Computed values

ZnRh2Fe (Fm-3m) by r2SCAN -> C_abs/V of a small sphere in water (400–700 nm) 9.7 μm²/μm³, C_abs/V of a small sphere in water (700–1350 nm) 3.5 μm²/μm³
Ga3RuY2 (P6_3/mmc) by r2SCAN -> C_abs/V of a small sphere in water (400–700 nm) 13 μm²/μm³, C_abs/V of a small sphere in water (700–1350 nm) 4.2 μm²/μm³
ordered NbGa0.5Al0.5 (P2_1/m) by r2SCAN -> C_abs/V of a small sphere in water (400–700 nm) 13 μm²/μm³, C_abs/V of a small sphere in water (700–1350 nm) 4.9 μm²/μm³
Al2Au4CuSc (R-3m) by r2SCAN -> C_abs/V of a small sphere in water (400–700 nm) 21 μm²/μm³, C_abs/V of a small sphere in water (700–1350 nm) 3.1 μm²/μm³
Pt2CoTi (I4/mmm) by r2SCAN -> C_abs/V of a small sphere in water (400–700 nm) 7.6 μm²/μm³, C_abs/V of a small sphere in water (700–1350 nm) 3.0 μm²/μm³
SnAgZrMg (Pmmm) by r2SCAN -> C_abs/V of a small sphere in water (400–700 nm) 15 μm²/μm³, C_abs/V of a small sphere in water (700–1350 nm) 6.0 μm²/μm³
Bi8AuIr3 (R-3) by r²SCAN+rVV10 -> C_abs/V of a small sphere in water (400–700 nm) 11 μm²/μm³, C_abs/V of a small sphere in water (700–1350 nm) 3.4 μm²/μm³
SrPd2Sn2 (C2/m) by r2SCAN -> C_abs/V of a small sphere in water (400–700 nm) 28 μm²/μm³, C_abs/V of a small sphere in water (700–1350 nm) 6.6 μm²/μm³